Simulation summary

HSE06 hybrid DFT run on Ge2PBr, sheet finished: ionization potential = 5.86 eV
TPSS run on CdInAlSe4, ultrathin sheet, cell parameters taken from CdInAlS4 (remark: doubtful) finished: ionization potential = 4.58 eV
DFT (PBE) run on yttrium chloride (YCl3), ultrathin sheet finished: ionization potential = 8.31 eV
DFT-LDA run on Mg2SnBr6, sheet, -3% biaxial strain in its plane finished: ionization potential = 6.51 eV